Computed values

Pt<sub>7</sub>Fe<sub>2</sub>Mn<sub>5</sub> in P4/mmm, No. 123 was studied in r2SCAN (remark: not the ground state), where its formation energy equals -0.5 eV/atom.